| formula | symmetry | theory | remark | mass density [g/cm^3] |
|---|---|---|---|---|
| tetragonal Ga2PdY2 | P4/mbm, No. 127 | r²SCAN | elastically unstable | 6.70 |